Compound  Symmetry  Case  Functional  Remark  Site spin magnetisation (Voronoi-cell integration) [electrons]
hexagonal lanthanum sesquioxide  P-3m1  Ge_La, charge 0, spin 1/2, about C3v symmetry, nucleus: La with 7 O at 2.39 to 2.74 Å, 5.78 Å from the atom with the most spin, mean of 3 alike  DD-PBE0 on HSE06 geometries  this charge is never the stable one  0.001